DFT results

At the PBEsol level, Ir$_{4}$CuAl$_{3}$ in Pmmm shows a lowest optical phonon frequency at Γ (imaginary shown as negative) of 61.35 cm^-1.